Calculations on ScAg4 (I4/mmm) with DFT-r2SCAN yield a width of the hyperbolic frequency range of 0.00 eV and an interband ε2 averaged over 800–2500 nm of 33.
Calculations on Zr8Co2C (No. 12) with DFT-r2SCAN yield a width of the hyperbolic frequency range of 0.00 eV and an interband ε2 averaged over 800–2500 nm of 45.
Calculations on Rh4Zn (I4/m) with DFT-r2SCAN yield a width of the hyperbolic frequency range of 0.00 eV and an interband ε2 averaged over 800–2500 nm of 104.
Calculations on Y2Cu4Ga3Sn (No. 115) with DFT-r2SCAN yield a width of the hyperbolic frequency range of 0.00 eV and an interband ε2 averaged over 800–2500 nm of 29.
With DFT-r2SCAN, we obtain for Cu3Si (No. 25) a width of the hyperbolic frequency range of 0.00 eV and an interband ε2 averaged over 800–2500 nm of 25.
With DFT-r2SCAN, we obtain for Cr2FeNi9 (No. 123) a width of the hyperbolic frequency range of 0.00 eV and an interband ε2 averaged over 800–2500 nm of 52.
Calculations on LaNi4Zn (No. 65) with DFT-r2SCAN yield a width of the hyperbolic frequency range of 0.00 eV and an interband ε2 averaged over 800–2500 nm of 44.
Calculations on Sc4Se3S2 (No. 12) with DFT-r2SCAN yield a width of the hyperbolic frequency range of 0.00 eV and an interband ε2 averaged over 800–2500 nm of 6.6.
Calculations on La2PdAgAs2O2 (P-4m2) with DFT-r2SCAN yield a width of the hyperbolic frequency range of 0.96 eV and an interband ε2 averaged over 800–2500 nm of 6.0.
Calculations on Ta8WMo2 (C2/m) with DFT-r2SCAN yield a width of the hyperbolic frequency range of 0.00 eV and an interband ε2 averaged over 800–2500 nm of 40.
With DFT-r2SCAN, we obtain for La2AgZn3Ga4 (No. 115) a width of the hyperbolic frequency range of 0.00 eV and an interband ε2 averaged over 800–2500 nm of 31.
With r2SCAN+rVV10, we obtain for CaLa3Y3Se8 (No. 166) a width of the hyperbolic frequency range of 0.00 eV and an interband ε2 averaged over 800–2500 nm of 2.3.
With DFT-r2SCAN, we obtain for NbNi6Zn5 (P2/m) a width of the hyperbolic frequency range of 0.00 eV and an interband ε2 averaged over 800–2500 nm of 45.
Calculations on Ba2CuAg3Sb4 (P-4m2) with r2SCAN+rVV10 yield a width of the hyperbolic frequency range of 0.53 eV and an interband ε2 averaged over 800–2500 nm of 11.
Calculations on In5Ga5Bi (No. 187) with DFT-r2SCAN yield a width of the hyperbolic frequency range of 0.00 eV and an interband ε2 averaged over 800–2500 nm of 85.
With DFT-r2SCAN, we obtain for Ir5In7 (No. 107) a width of the hyperbolic frequency range of 0.00 eV and an interband ε2 averaged over 800–2500 nm of 40.